{"compound": "baddeleyite-type hafnium oxide", "system": "point defect As_O, at the O site with 4 Hf neighbors (average distance 2.20 Å), spin moment 1 μB in the +4 charge state and 0 μB in the +3 charge state", "method": "DD-r2SCAN", "remark": "it has rearranged away from the named sites; one charge is never the lowest (negative U); an unsure charge correction; such values missed their lab check", "FWHM at 0 K of the luminescence from electron capture by a centre of charge +4 [eV]": 0.50}